DFT results

When μ-Nb7Ni6 is calculated with r2SCAN, the crystallographic density D_x is 8.94 g/cm³, the energy relative to the most stable decomposition products is -6 meV atom⁻¹, the cohesive energy is 5.82 eV per atom and the electronic DOS g(E_F) is 0.94 per eV per atom.

When Zn2AlO2N in Cmc21 is calculated with HSE06, the computed E_g^dir is 3.28 eV, the crystallographic density D_x is 4.97 g/cm³ and the energy relative to the most stable decomposition products is 29 meV atom⁻¹.

We ran r2SCAN+rVV10 on Sr3B2S6 in C2/c and found that its E_f is -1.6 eV per atom.

When Ba3CuGa2 in C2/c is calculated with r2SCAN, the average vacancy-set energy is 0.98 eV.

We ran r2SCAN+U, scaled to measurement on fluoroperovskite cesium calcium fluoride and found that its Mn²⁺ emission energy (r2SCAN+U) is 2.22 eV.

We ran r2SCAN+rVV10 on ScIn2Se4 in R-3m and found that its magnetic moment per atom is 0.0 μ_B/atom.

When NaAlTe3 in P21/c is calculated with r2SCAN+rVV10, the bulk modulus is 18 GPa.

When SrMg5In2 in Immm is calculated with r2SCAN+rVV10, the E_f is -0.2 eV per atom.